a single Sb adatom at a B step (with a triangular microfacet) of Pt(111) was studied in r2SCAN+rVV10 (remark: the slab's magnetism may be an artefact), where its ΔE(terrace → step foot) equals -0.489 eV.

a single Bi atom adsorbed at the B step edge (triangular microfacet) of Rh(111) was studied in GGA-PBEsol, where its ΔE(terrace → step foot) equals -0.717 eV.

a single Fe atom adsorbed at the B step edge (triangular microfacet) of Au(111) was studied in r2SCAN+rVV10, where its ΔE(terrace → step foot) equals -0.889 eV.

Within GGA-PBEsol, one Ni adatom at the A step of Ir(111), the step with a square microfacet (remark: functionals disagree on its spin) is found to have a ΔE(terrace → step foot) of -1.163 eV.

Within GGA-PBEsol, a single Cu atom adsorbed at the B step edge (triangular microfacet) of Os(0001) is found to have a ΔE(terrace → step foot) of -0.546 eV.

Within GGA-PBEsol, a single Cr atom adsorbed at the B step edge (triangular microfacet) of Al(111) (remark: the adatom is metastable, as it's lower once it enters or rearranges the surface) is found to have a ΔE(terrace → step foot) of -0.959 eV.

a single In atom adsorbed at the B step edge (triangular microfacet) of Ag(111) was studied in GGA-PBEsol, where its ΔE(terrace → step foot) equals -0.596 eV.